{"formula": "a rearranged form of bare β-Si3N4(0001), after replacing 5.3 N per nm² by 3 F each", "case": "1.50 nm² cell", "xc": "HSE06//r2SCAN+rVV10", "remark": "a rebuilt layer, which a real surface needn't reach", "vacuum-level shift ΔE_vac from the unmodified surface, with the slab-interior potential as reference [eV]": 1.47}
{"formula": "the reaction BH2OC(CH3)(CHC(CH3)(O))* → acac* + BH2* on Rh(211)", "case": "acac: acetylacetonate", "xc": "r2SCAN+rVV10//rev-vdW-DF2", "remark": "the same calculation in rev-vdW-DF2 missed its lab check; the slab's lower magnetic state isn't used", "forward activation barrier from the adsorbed reactant [eV]": 0.91, "ETS − E(gas-phase reactant) [eV]": -2.31}
{"formula": "Al", "sg": "Fm-3m, cubic", "case": "freestanding nanowire (growth direction [111], diameter 0.95 nm), 31 atoms per repeat", "xc": "RPBE on rescaled r2SCAN geometries", "remark": "this method missed its lab check on elements' work functions", "work function [eV]": 3.82}
{"formula": "gaseous B(OH2)", "case": "name: aquaboron", "xc": "r2SCAN-D4//ωB97X-D3(BJ)", "remark": "not checked against measurements", "vertical detachment energy of the anion (weakly bound fragments) [eV]": 2.44}
{"formula": "Cu", "sg": "Fm-3m", "case": "free-standing 0.72 nm thick (100) film, 4 atomic layers, with 7.8 O atoms/nm² adsorbed in an ordered layer on the top face", "xc": "r²SCAN", "optimized spacing between layers 1 and 2, counted from the top surface [Å]": 1.902, "optimized spacing between layers 2 and 3, counted from the top surface [Å]": 1.789, "optimized spacing between layers 3 and 4, counted from the top surface [Å]": 1.736}
{"formula": "glassy ZrSiO4", "case": "reaction Zr-O + H2O → Zr-OH + H-O of one molecule with one Zr-O bond, at one 2.23 Å bond picked as typical, with the attacked Zr bonded to 7 O, and the leaving O to 4 Zr at angles of 97°, 109° and 140° to the bond", "xc": "rev-vdW-DF2 on r2SCAN+rVV10 geometries", "remark": "barely checked against measurements; a learned potential made the glass; other bonds change too; probably about 0.2 eV too low, to judge by coupled cluster on molecules; the search is unsure in glasses with a metal; the attacked bond doesn't fully break", "barrier height ΔE‡ relative to the infinitely separated molecule and glass [eV]": 1.12}
{"formula": "Co", "sg": "P63/mmc", "case": "cleavage through a sheet of As on Co sites in the (0001) plane, 4.78 As per nm² or 1 per 4 primitive cells of the plane, neutral cell, cut between atomic planes 1.98 Å apart", "xc": "r2SCAN+rVV10 on rescaled PBEsol geometries", "remark": "not checked against measurements", "relaxed work of separation W_sep (both surfaces combined) [J/m²]": 3.89}
{"formula": "amorphous In-Ga-Zn oxide (In:Ga:Zn = 1:1:4)", "case": "O vacancy (charge +1; the missing O was bonded to 3 Zn; nearest metals Zn at 1.9 Å, Zn at 1.9 Å, Zn at 2.5 Å, Zn at 3.0 Å and Zn at 3.0 Å)", "xc": "HSE06", "remark": "not checked against measurements; a learned potential made the glass; it may ionize in a larger cell", "ΔE vs. the mean of the q+1 and q−1 charge states (state q never stable if ΔE > 0) [eV]": 0.28}